At the r2SCAN on HSE06 geometries level, Ge on C's site next to S on C's site in C (Fd-3m) (charge -1, spin 1/2, about Cs symmetry, nucleus: C with 4 C at 1.50 to 1.58 Å, 1.5 Å from the atom with the most spin) (remark: in a test radical the isotropic part was over 25% off the all-electron value) shows a ¹³C Fermi contact term a of 51.3 MHz and an axial component b of the carbon-13 hyperfine tensor (A∥ = a + 2b) of 1.07 MHz.
At the r2SCAN on HSE06 geometries level, a pair made of Mg incorporated on the Si sublattice and Ti incorporated on the Si sublattice in 4H-SiC (P6$_3$mc, No. 186) (4H polytype, charge 0, spin 1, on the quasi-cubic site of Si and the quasi-cubic site of Si, about C1 symmetry, nucleus: C with 3 Si at 1.84 to 1.87 Å and 1 Mg at 2.14 Å, 3.5 Å from the atom with the most spin) (remark: the ground state is unsure; in a test radical the isotropic part was over 25% off the all-electron value) shows a ¹³C Fermi contact term a of 29.4 MHz and an axial component b of the carbon-13 hyperfine tensor (A∥ = a + 2b) of 20.0 MHz.